crystal  symmetry  method  result  experiment
TaWTeSe3  Pm  HSE  calculated least direct gap 0.64 eV  -
Sr2ScGaS5  Cmc2_1  HSE  calculated least direct gap 3.06 eV; calculated band gap with spin-orbit coupling 2.91 eV  -
VI3  C2/c  HSE  calculated least direct gap 1.71 eV; calculated band gap with spin-orbit coupling 1.45 eV  VI3 (phase not stated): band gap = 0.7 eV (bulk)
LiPbSbS3  P2_1/m  HSE  calculated least direct gap 1.44 eV; calculated band gap with spin-orbit coupling 1.20 eV; calculated least direct gap with spin-orbit coupling 1.25 eV  -